Computed values

LaYNb2O8 (C2)
functional: RPBE
remark: doubtful: it includes the strain energy of another functional's geometry
enthalpy of formation: -3.00 eV atom⁻¹

vacancy-ordered double perovskite dicesium tin hexaiodide
functional: r2SCAN+D3(BJ)-ATM
remark: doubtful: it includes the strain energy of another functional's geometry
enthalpy of formation: -1.32 eV atom⁻¹